Computed values

TlIO₃ (thallium iodate) (space group R3m) by GGA-PBEsol → atomic volume 18 Å^3/atom
LiRh2Al (space group Fm-3m), on the lattice of MnRh2Al by GGA-PBEsol → electronic DOS in a window of about ±0.2 eV centered on the Fermi energy 0.752 states/eV per atom, average vF 5.176 10⁵ m/s